Task: estimate the r²SCAN result for zinc-doped Hf0.5Zr0.5O2 in the polar Pca2_1 phase, Zn on 3.12% of cation sites with compensating V_O on 1.56% of O sites ((001) film, +2% biaxial strain, one Zr16Hf15ZnO63 SQS, lowest-barrier unconstrained switching path found, 32 f.u.) (remark: not checked against measurements; the path passes a structure below both polar states; its saddle is one of uniform reversal).
Answer: ΔE_sw (switching barrier) 11.7 meV per formula unit

Q: What does HSE06 on r2SCAN+rVV10 geometries give for HfO2 (polar orthorhombic, Pca2_1) co-doped with Al on 3.12% and Y on 3.12% of cation sites, with charge-compensating vacancies on 1.56% of the O sublattice (zero stress, one Hf30AlYO63 SQS supercell, coherent switching path through the t-phase) (remark: not checked against measurements; the tetragonal structure is distorted)?
A: The ΔE_sw (switching barrier) is 52.7 meV per formula unit.